Computed values

r²SCAN gives Pd5MnSb (space group P4/mmm) a μ_0M of 0.46 T and a spin polarisation P(E_F) of 27 %.